DFT results

- orthorhombic Zr3NiIr2ZnGa2 (space group Amm2): r2SCAN meta-GGA electric field gradient V_zz at Ni 3.58 ×10²¹ V/m², η of the EFG at Ni 0.60, abs(C_Q) for Ni 14.0 MHz, frequency of the uppermost Ni NQR line 7.42 MHz, electric field gradient V_zz at Zn 1.97 ×10²¹ V/m², η of the EFG at Zn 0.38